Crystal & Symmetry & Functional & Result \\
\hline
tetragonal Rh$_{2}$ZrMg & P4/mmm, tetragonal & DFT-r2SCAN & average volume of magnesium atoms by Bader partitioning 5.2 Å³; average volume of zirconium atoms by Bader partitioning 12.9 Å³; average volume of rhodium atoms by Bader partitioning 23.1 Å³ \\
trigonal Cr$_{2}$AcRbO$_{8}$ & P$\bar{3}$m1, trigonal & DFT-r2SCAN & magnitude of the Cr quadrupole coupling constant 3.35 MHz; highest pure quadrupole resonance frequency of chromium 1.68 MHz; EFG V$_{zz}$ (Ac) -35.1 ×10²¹ V/m²; (V$_{xx}$ − V$_{yy}$)/V$_{zz}$ at the Ac site 0.00 \\
cubic PdRhNb$_{6}$ & Pm$\bar{3}$, cubic & DFT-r2SCAN & heat of formation -0.24 eV/atom \\
tetragonal Sr$_{5}$Si$_{2}$P & I4/mcm, tetragonal & DFT-r2SCAN & EFG V$_{zz}$ (Si) 3.62 ×10²¹ V/m²; (V$_{xx}$ − V$_{yy}$)/V$_{zz}$ at the Si site 0.36; EFG V$_{zz}$ (P) 1.37 ×10²¹ V/m²; (V$_{xx}$ − V$_{yy}$)/V$_{zz}$ at the P site 0.00 \\
monoclinic ScCuBaTe$_{3}$ & P2$_{1}$/m, monoclinic & r2SCAN+rVV10 & m$_{e}$* along b 0.29 m_0; m$_{e}$* along a 0.48 m_0; m$_{e}$* (⊥ ab) 20 m_0 \\
tetragonal GaCuBaGe$_{2}$ & I$\bar{4}$m2, tetragonal & DFT-r2SCAN & heat of formation -0.38 eV/atom \\
PaUO5 & C2/c & DFT-r2SCAN & net magnetic moment μ 0.00 μB per atom \\
rhombohedral BaK$_{3}$Cs$_{4}$Cl$_{8}$ & R$\bar{3}$m, rhombohedral & r2SCAN+rVV10 & minimum Ba–Cl interatomic distance 3.11 Å; minimum K–Cl interatomic distance 3.14 Å; minimum Cs–Cl interatomic distance 3.46 Å \\
tetragonal InPdY$_{2}$ & P4/mmm, tetragonal & DFT-r2SCAN & unscreened intraband plasma energy 4.48 eV; smallest principal Drude plasma energy ħω_p 4.05 eV; first (lowest) plasmon energy 11.73 eV; solar absorptance α$_{s}$ (opaque) 45 %; luminous transmittance of a 10 nm thick film 30 %; width of the hyperbolic region 0.00 eV \\
CuNi2SbO6 & R3 & r2SCAN+U & bulk modulus 191 GPa \\
rhombohedral PuY$_{3}$Rb$_{3}$O$_{8}$ & R$\bar{3}$m, rhombohedral & r2SCAN+U & modulus of the Pu atomic spin moment with SO coupling 3.38 Bohr magnetons; total spin moment M$_{spin}$ with spin–orbit coupling (SOC) 3.85 μB per formula unit \\
tetragonal FeTlCs$_{2}$O$_{4}$ & I$\bar{4}$, tetragonal & r2SCAN+U shifted to the HSE06 gap & long-wavelength refractive index 1.99; ε$_{∞}$ 3.96; n(589 nm) 2.11; optical birefringence (λ → ∞) 0.077; optical birefringence at 589 nm 0.076; Abbe number 8.4 \\
triclinic C$_{14}$H$_{10}$N$_{4}$O$_{4}$ & P$\bar{1}$, triclinic & r2SCAN+rVV10 & number of electrons in occupied 2p states per C atom 2.6; centroid of the occupied C 2p PDOS (E$_{VBM}$ = 0) -5.19 eV; number of electrons in occupied 1s states per H atom 0.6; centroid of the occupied H 1s PDOS (E$_{VBM}$ = 0) -6.13 eV; number of electrons in occupied 2p states per O atom 4.7; centroid of the occupied O 2p PDOS (E$_{VBM}$ = 0) -3.57 eV \\
K3NaOsO6 & R-3c & DFT-r2SCAN & net magnetic moment μ 0.00 μB per atom \\
Ru5Ga4Ge & P4/mmm & DFT-r2SCAN & interband ε$_{2}$ at 3 eV 12; interband ε$_{2}$ at 5 eV 6.1 \\
Zr2B & R3m & DFT-r2SCAN & shear modulus G 58.8 GPa; Young's modulus (Y) 152 GPa; Poisson coefficient 0.29; ρ 6.26 g/cc; hydrostatic bulk modulus 122 GPa; universal anisotropy index (5G_V/G$_{R}$ + K$_{V}$/K$_{R}$ − 6) 1.8 \\
BaGa4 & I4/mmm & DFT-r2SCAN & interband ε$_{2}$ at 3 eV 19; interband ε$_{2}$ at 5 eV 5.4 \\
TaIrZn & Cmcm & DFT-r2SCAN & reflectivity (450 nm) 46 %; reflectivity (550 nm) 47 %; reflectivity (633 nm) 49 %; reflectivity (650 nm) 49 % \\
monoclinic Mn$_{2}$MgGe$_{4}$O$_{12}$ & C2, monoclinic & r2SCAN+U & Curie–Weiss temperature 12 K \\
tetragonal Zn$_{2}$Ni$_{5}$Si & I4/mmm, tetragonal & DFT-r2SCAN & average volume of nickel atoms by Bader partitioning 11.0 Å³; average volume of zinc atoms by Bader partitioning 11.1 Å³; average volume of silicon atoms by Bader partitioning 10.9 Å³ \\
La6InGa & P4/mmm & DFT-r2SCAN & interband ε$_{2}$ at 0.5 eV 54; interband ε$_{2}$ at 0.75 eV 45; interband ε$_{2}$ at 1 eV 47; interband ε$_{2}$ at 1.25 eV 41; interband ε$_{2}$ at 1.5 eV 37; interband ε$_{2}$ at 2 eV 27 \\
orthorhombic CuBi$_{2}$TlS$_{4}$ & Cmcm, orthorhombic & r2SCAN+rVV10 & EFG V$_{zz}$ (Tl) 6.36 ×10²¹ V/m²; (V$_{xx}$ − V$_{yy}$)/V$_{zz}$ at the Tl site 0.12; EFG V$_{zz}$ (Bi) -7.41 ×10²¹ V/m²; (V$_{xx}$ − V$_{yy}$)/V$_{zz}$ at the Bi site 0.48; magnitude of the Bi quadrupole coupling constant 75.6 MHz; highest pure quadrupole resonance frequency of bismuth 12.4 MHz \\
monoclinic Ga$_{2}$Bi$_{5}$O$_{12}$ & C2/m, monoclinic & DFT-r2SCAN & theoretical band gap including spin-orbit coupling 0.00 eV \\
Zr2Pd4Al3 & C2/m & DFT-r2SCAN & ω$_{p}$ 3.08 eV; √⟨v_F²⟩ 3.61 ×10⁵ m/s; resistivity–mean free path product (ρλ) 20.1 ×10⁻¹⁶ Ω m²; minimum plasma frequency 2.86 eV; maximum plasma energy ħω_p 3.27 eV; resistivity–mean free path product along the best axis 17.3 ×10⁻¹⁶ Ω m² \\